DFT results

[r2SCAN linear response] CuNiCr₄S₈ in F4̄3m: spin-wave bandwidth (linear response) = 247 meV, θCW (linear response) = -98 K, mean-field TC from linear-response exchange parameters = 593 K
[r2SCAN+rVV10] Zr5Sn2Te2S10 in Pm, no spin: crystal density = 4.37 g cm⁻³, cohesive energy = 5.24 eV atom⁻¹